{"compound": "antipolar Pbca-ZrO₂ with 6.25% of the host cations replaced by strontium and 6.25% by tungsten", "system": "stress-free, Zr₂₈Sr₂W₂O₆₄ SQS supercell, one configuration", "method": "r2SCAN+rVV10", "mean Bader charge of Sr [e]": 1.59, "mean Bader charge of Zr [e]": 2.68, "mean Bader charge of W [e]": 3.14, "mean Bader charge of O [e]": -1.32}